BiNi2Te2 (#194) was studied in r2SCAN+rVV10, where its V/N equals 22 Å^3/atom.